Computed values

Calculations on LaMnF₇ (P2₁/c, #14) with r2SCAN+U yield a C44 of 49.4 GPa, a C55 of 36.9 GPa, a C66 of 31.1 GPa, a C15 of 17.5 GPa, a C25 of -12.4 GPa and a C35 of 7.5 GPa.
With r2SCAN, we obtain for cubic SrHfO3 (Pm-3m) a C11 of 368 GPa, a C12 of 78.2 GPa and a C44 of 87.1 GPa.
With r2SCAN+rVV10, we obtain for SrLa4As5 (Immm) a C11 of 103 GPa, a C12 of 28.0 GPa, a C13 of 62.1 GPa, a C22 of 138 GPa, a C23 of 28.3 GPa and a C33 of 101 GPa.
Calculations on ordered Ba₀.₅Ca₀.₅Pd₂Sn (P-6m2, #187) with r2SCAN yield a C11 of 134 GPa, a C12 of 61.4 GPa, a C13 of 23.0 GPa, a C33 of 59.6 GPa and a C44 of 16.4 GPa.
Calculations on Li₆FeN₄ (P4₂/nmc, #137) with r2SCAN yield a C11 of 205 GPa, a C12 of 44.9 GPa, a C13 of 36.3 GPa, a C33 of 175 GPa, a C44 of 74.9 GPa and a C66 of 79.3 GPa.
With r2SCAN+rVV10, we obtain for Cs₂Li₂NpS₄ (C2/m, #12) a C11 of 72.3 GPa, a C12 of 16.9 GPa, a C13 of 23.2 GPa, a C22 of 75.4 GPa, a C23 of 22.0 GPa and a C33 of 59.1 GPa.
With r2SCAN, we obtain for Ba4ZrTi3O12 (R-3m) a C11 of 237 GPa, a C12 of 82.2 GPa, a C13 of 79.8 GPa, a C33 of 287 GPa, a C44 of 37.9 GPa and a C14 of -1.6 GPa.
Calculations on Ca₂Rh₂Sn (Immm, #71) with r2SCAN yield a C44 of 20.4 GPa, a C55 of 34.4 GPa and a C66 of 38.8 GPa.